DFT results

Calculations on orthorhombic Ag3SbSe4 (Pmn2_1) with HSE06 hybrid DFT yield an atomic volume of 28.0 A^3/atom.
With r2SCAN meta-GGA, we obtain for tetragonal Mg3TiO3N (P4/mmm) an atomic volume of 9.4 A^3/atom.